Simulation summary

Task: estimate the LDA result for Ag2AlInSeS3 [P1] (remark: doubtful: it includes the strain energy of another functional's geometry).
Answer: energy of mixing from Ag2In2SeS3 and Ag2Al2SeS3 in the C2 structure 1.747 meV/atom